- α-Ti in P63/mmc, (0001) surface, 18.6 Å film: RPBE (remark: doubtful: it includes the strain energy of another functional's geometry) E$_{surf}$ 1.9 J/m2; vs experiment: Ti (P63/mmc): mean surface energy = 1.7 J/m²
- TiAl in Pmmm, (110) surface, 9.5 Å film: DFT-LDA (remark: doubtful: it includes the strain energy of another functional's geometry) E$_{surf}$ 1.7 J/m2
- ThCr2Si2-type BaRh$_2$As$_2$, (101) slab, d$_{slab}$ = 7.7 Å: GGA-PBEsol E$_{surf}$ 0.9 J/m2
- α-quartz SiO$_2$ in P3$_2$21, (0001) slab, d$_{slab}$ = 5.5 Å: PBE+D3 (remark: doubtful: it includes the strain energy of another functional's geometry) E$_{surf}$ 2.3 J/m2; vs experiment: SiO2 (quartz, P3121): mean surface energy = 0.78 J/m² (powder)
- monoclinic yttrium scandium indium nitride (Y$_2$ScInN$_4$) in C2/m, (010) slab, d$_{slab}$ = 6.7 Å: SevenNet-l3i5 (machine-learned potential) E$_{surf}$ 1.8 J/m2
- rhombohedral copper gallium telluride (CuGaTe$_2$) in R$\bar{3}$m, (11$\bar{2}$0) slab, d$_{slab}$ = 8.1 Å: r²SCAN (remark: doubtful: it includes the strain energy of another functional's geometry) E$_{surf}$ 0.4 J/m2
- orthorhombic intermetallic Fe$_2$Co in Fmmm, (010) slab, d$_{slab}$ = 6.0 Å: GGA-PBEsol E$_{surf}$ 2.7 J/m2
- monoclinic intermetallic CoCu in C2/m, (100) slab, d$_{slab}$ = 8.1 Å: r²SCAN (remark: doubtful: it includes the strain energy of another functional's geometry) E$_{surf}$ 1.8 J/m2
- trigonal scandium yttrium nitride (Sc$_2$YN$_3$) in P$\bar{3}$m1, (10$\bar{1}$0) slab, d$_{slab}$ = 8.5 Å: GGA-PBE (remark: doubtful: it includes the strain energy of another functional's geometry) E$_{surf}$ 3.0 J/m2
- rock-salt SrTe, (110) slab, d$_{slab}$ = 9.5 Å: GGA-PBE E$_{surf}$ 0.5 J/m2
- monoclinic GeSiN$_2$O in P2$_1$, (001) slab, d$_{slab}$ = 14.4 Å: WC (remark: doubtful: it includes the strain energy of another functional's geometry) E$_{surf}$ 1.6 J/m2
- rutile TiO$_2$, (100) slab, d$_{slab}$ = 9.2 Å: r²SCAN (remark: doubtful: it includes the strain energy of another functional's geometry) E$_{surf}$ 1.0 J/m2; vs experiment: TiO2 (rutile, P42/mnm): mean surface energy = 2.2 J/m² (calorimetry)
- cubic barium silver antimonide (Ba$_2$AgSb) in Fm$\bar{3}$m, (110) slab, d$_{slab}$ = 14.8 Å: GGA-PBE E$_{surf}$ 0.4 J/m2
- rhombohedral In$_2$CS in R3m, (11$\bar{2}$0) slab, d$_{slab}$ = 7.6 Å: rSCAN (remark: doubtful: it includes the strain energy of another functional's geometry) E$_{surf}$ 0.9 J/m2
- Al4PAsSb2 in R3m, (11-20) surface, 10.5 Å film: GGA-PBE E$_{surf}$ 0.5 J/m2
- B3 AlP, (110) slab, d$_{slab}$ = 7.7 Å: DFT-LDA (remark: doubtful: it includes the strain energy of another functional's geometry) E$_{surf}$ 1.1 J/m2